Simulation summary

compound, space group, system, theory, remark, result
reaction Cu(CF3C(O)CC(CF3)O)(cod)* → Cu(cod)* + CF3C(O)CC(CF3)O* on Al-terminated θ-CuAl2(001), -, "cod: 1,5-cyclooctadiene", optB88-vdW//rev-vdW-DF2, this method puts whole depositions too far uphill, "reaction energy relative to isolated adsorbed species, without coadsorbate interactions -0.61 eV"
Al, Fm-3m, "free-standing 1.15 nm thick (111) film, 5 atomic layers, with 7.3 O atoms/nm² adsorbed in an ordered layer on the top face", PBEsol on rescaled r2SCAN geometries, -, density of states at the Fermi energy per conductor atom 0.410 states/(eV atom)
B_ad on Mo(110), -, -, rev-vdW-DF2, this method missed its lab check, "E_f (vs. BH₃(g), H₂(g)) -0.97 eV"
"bare NiSi(010), in the setting Pnma, whose b is the shortest axis", -, "surface Si atom (bonded to 4 Ni and Si, and to Si of the adsorbate; 0.2 Å above the adsorbate-free surface's top heavy atom) beside intact adsorbed SiH2I2, coverage 0.89 per nm²", r2SCAN ΔSCF on r2SCAN+rVV10 geometries, "its lab check passed, but had no case like this; the thin slab distorts; the surface is metastable, as it has a lower form; partly dissociated, with a bond stretched by over 18%; at best metastable, as a reacted form is lower", "Fermi-referenced Si 2p3/2 XPS binding energy calibrated to a single measured peak 99.25 eV; Si 2p3/2 binding energy shift relative to the substrate peak -0.32 eV; Si 2p3/2 XPS shift due to initial-state effects, measured from the substrate's own peak -0.33 eV; Si 2p3/2 XPS shift due to final-state effects, measured from the substrate's own peak 0.01 eV"
InGaZnO₄ with an amorphous structure, -, "Ga atom (bonded to 5 O; 3.93 Å from the defect) at an O vacancy holding one H (charge +1; as H on metal; the missing O was bonded to 2 In and 2 Zn; nearest metals In at 2.0 Å, Zn at 2.2 Å, Zn at 2.2 Å, In at 2.6 Å and Zn at 3.2 Å)", r²SCAN, "not checked against measurements; a learned potential made the glass; without the cell's charged background, about 0.2 eV higher per unit of positive charge; with the core hole its sign may differ", "ΔE_B(Ga 1s, initial state) with respect to the pristine-film Ga average 0.04 eV; initial-state gallium 1s core-electron binding energy minus that of the same atom without the defect 0.13 eV"
TiN(100) (clean surface), -, "reaction HBpin → C6H12BO2* + H* (by C-H scission, on the surface's metal atoms; HBpin = pinacolborane), surface cell area 1.16 nm², p = 10 Pa", transition-state theory on r2SCAN+rVV10, this method missed its lab check on sticking probabilities; with estimated vibrations, "log10(A / s⁻¹) for the reaction from the adsorbed state at 250 °C 12.2; log10 k_fwd (k_fwd in s⁻¹, adsorbed reactant) at 250 °C -6.6"
"P42/nmc ZrO₂ containing 6.25 cation% Y, compensating O vacancies on 1.56% and further uncompensated O vacancies on 3.12% of the O sites", -, "fully relaxed Zr₃₀Y₂O₆₁ supercell, one special quasi-random structure", HSE06, the same calculation in r2SCAN+rVV10 missed its lab check, "direction-averaged clamped-strain static permittivity 41.1; smallest principal static relative permittivity, strain-clamped 22.0; intermediate principal static dielectric constant at constant strain 46.9; largest principal low-frequency dielectric constant, clamped (fixed strain) 54.4"
AlMe2Cl adsorbed on bare monoclinic HfO2(-111), -, "coverage 0.76 per nm², intact", RPA@PBEsol//r2SCAN+rVV10, "not checked against measurements; counts from the monomer, though the vapour can be largely dimers", adsorbate binding energy E_b (more negative = stronger binding) -2.68 eV